Computed values

a (10-14)-oriented C2CrTi surface [R-3m] was studied in DFT (r2SCAN), where its surface energy σ equals 1.52 J/m^2.
hexagonal ScB2(0001) grown on cubic InP(111)B was studied in r²SCAN+rVV10, where its minimum interfacial distance equals 2.54 angstrom and its interface dipole (ID) equals -1.31 eV.
1L-WS2/1L-ZrS3 was studied in HSE06 with r²SCAN's spin-orbit shift, where its computed energy gap of ZrS3 equals 2.01 eV and its computed energy gap of WS2 equals 2.04 eV.
Within r²SCAN+rVV10, orthorhombic VB(111) grown on tetragonal Ba4As2O(001) is found to have a minimum interfacial distance of 2.12 angstrom and an interface dipole (ID) of 2.65 eV.
Cmce P(010) on I-42d CuInSe2(101) was studied in r²SCAN+rVV10, where its ideal work of separation equals 0.356 J/m^2, its minimum interfacial distance equals 2.21 angstrom and its interface dipole (ID) equals -0.483 eV.
orthorhombic Ru2Si(010) grown on cubic InAs(110) was studied in r²SCAN+rVV10 (remark: this method failed a lab check: work of separation), where its ideal work of separation equals 2.19 J/m^2.
Within HSE06 + SOC, InAsSb (6.25% Sb)/GaSb, coherently strained to (001)-oriented GaSb is found to have a conduction band offset of GaSb with respect to InAs0.9375Sb0.0625 of 0.876 eV, a valence band offset of InAs0.9375Sb0.0625 with respect to GaSb of -0.495 eV, a computed energy gap of InAs0.9375Sb0.0625 of 0.208 eV and a computed energy gap of GaSb of 0.589 eV.
rhombohedral Ti8C5(0001) grown on orthorhombic SrSn(001), fit 2 was studied in r²SCAN+rVV10, where its ideal work of separation equals 2.00 J/m^2, its minimum interfacial distance equals 2.20 angstrom and its contact potential equals 1.81 eV.